{"formula": "Mg4ZnO5", "sg": "C2/m", "case": "element: O", "xc": "an NMR calculation (GIPAW in r²SCAN-L)", "maximum ¹⁷O magnetic shielding span (σ33 − σ11) [ppm]": 27}
{"formula": "HgTe3Zn2", "sg": "Cc", "xc": "r²SCAN+rVV10", "mean atomic volume [Å3/atom]": 30.1}